{"formula": "AgHf2", "sg": "I4/mmm", "xc": "CHGNet 0.3.0 (machine-learned potential)", "remark": "doubtful: it relaxed to a cell whose proportions differ from the given one's by over 8%", "atomic volume [Å³ per atom]": 20.5}
{"formula": "Hg3CdSe2Te2", "sg": "Pm", "case": "(001) in-plane biaxial strain of -3.6%", "xc": "Stillinger-Weber (force field)", "energy difference ΔE with respect to the unstrained lattice [meV atom⁻¹]": 19.05, "avg. in-plane stress (+ = tension) [GPa]": -2.701}